Simulation summary

| formula | space group | functional | elastic shear modulus [GPa] | Young's modulus (Y) [GPa] | transverse contraction ratio | theoretical density [g cm⁻³] | incompressibility K [GPa] | universal anisotropy factor A_U | experimental value |
|---|---|---|---|---|---|---|---|---|---|
| orthorhombic Nb14PtGa | No. 65 | r2SCAN meta-GGA | 46.7 | 129 | 0.38 | 9.23 | 183 | 0.20 | - |
| tetragonal Hf4Co3Ru | No. 139 | r2SCAN meta-GGA | 84.0 | 215 | 0.28 | 12.7 | 163 | 0.01 | - |
| tetragonal SrCa2B18 | No. 123 | r2SCAN meta-GGA | 100 | 248 | 0.23 | 2.80 | 155 | 2.6 | - |
| rhombohedral HgCdTe2 | No. 160 | r2SCAN+rVV10 | 13.4 | 36.4 | 0.36 | 6.80 | 42.9 | 1.2 | - |
| tetragonal Y2PtCu4Ga3 | No. 115 | r2SCAN meta-GGA | 28.0 | 77.7 | 0.39 | 8.25 | 112 | 0.52 | - |
| Mg8Ga2Ge | C2/m | r2SCAN meta-GGA | 20.1 | 52.7 | 0.31 | 2.94 | 44.7 | 2.8 | - |
| tetragonal Ni2Pd5 | No. 139 | r2SCAN meta-GGA | 63.8 | 172 | 0.35 | 11.2 | 190 | 1.1 | - |
| KRh2As2 | I4/mmm | r2SCAN meta-GGA | 32.0 | 79.9 | 0.25 | 6.11 | 45.9 | 2.1 | - |
| orthorhombic RbFeCr2O8 | No. 62 | r2SCAN+U | 23.2 | 56.7 | 0.22 | 3.53 | 30.4 | 0.79 | - |
| tetragonal Y5Ru2In | No. 140 | r2SCAN meta-GGA | 23.8 | 63.1 | 0.33 | 6.19 | 57.8 | 0.64 | - |
| tetragonal Ba2InGa7 | No. 115 | r2SCAN meta-GGA | 33.0 | 81.8 | 0.24 | 6.26 | 51.9 | 0.20 | - |
| AuPSe4 | P-1 | r2SCAN+rVV10 | 8.2 | 20.9 | 0.28 | 5.27 | 11.5 | 8.0 | - |
| cubic Ir7Zn | No. 225 | r2SCAN meta-GGA | 179 | 456 | 0.28 | 20.7 | 339 | 0.36 | - |
| Fe2Ni3Rh | Cmmm | r2SCAN meta-GGA | 89.3 | 234 | 0.31 | 9.26 | 205 | 1.0 | - |
| rhombohedral CoPtSi4 | No. 166 | r2SCAN meta-GGA | 53.8 | 147 | 0.36 | 7.18 | 179 | 1.1 | - |
| triclinic CuC3H6S3I | No. 2 | r2SCAN+rVV10 | 6.5 | 16.9 | 0.30 | 2.67 | 14.0 | 2.4 | - |
| orthorhombic CuCrO4 (cupric chromate) | No. 74 | r2SCAN+rVV10 | 30.7 | 80.2 | 0.31 | 4.31 | 50.4 | 3.6 | - |
| monoclinic Na3DyCl6 | No. 14 | r2SCAN+rVV10 | 12.0 | 31.0 | 0.29 | 3.04 | 24.6 | 0.44 | - |
| orthorhombic Sr4InSi3 | No. 25 | r2SCAN meta-GGA | 31.1 | 74.6 | 0.20 | 3.81 | 41.3 | 0.12 | - |
| tetragonal Ti5GaAs2 | No. 140 | r2SCAN meta-GGA | 75.7 | 193 | 0.28 | 6.07 | 142 | 0.57 | - |
| edenharterite TlPbAs3S6 | - | r2SCAN meta-GGA | 9.6 | 24.6 | 0.28 | 4.88 | 18.1 | 0.57 | density = 5.13 g/cm³ (edenharterite, calculated from X-ray cell) |
| orthorhombic SrZn2Al5 | No. 71 | r2SCAN meta-GGA | 39.0 | 97.8 | 0.25 | 3.84 | 63.9 | 0.71 | - |
| monoclinic CrV3O9 | No. 15 | r2SCAN+U | 30.5 | 74.4 | 0.22 | 2.97 | 42.4 | 0.72 | - |
| PdSi3As2 | P1 | r2SCAN meta-GGA | 64.1 | 159 | 0.24 | 5.05 | 102 | 0.98 | - |